DFT results

* Q³ α-cristobalite SiO2(101) surface (4.9 SiOH nm⁻²), band of the rock of CH3 bonded to Si (the 2nd highest in wavenumber of 3 such; one mode per cell) at the reacting site after the step O-H* + SiMe3(OEt) → O-SiMe2(OEt)* + CH4, simulation cell of 1.6 nm²: PBEsol (remark: not checked against measurements; the product may have lower forms; rough, from few k-points) sum of the two in-plane components of the infrared intensity per cell 0.1 km/mol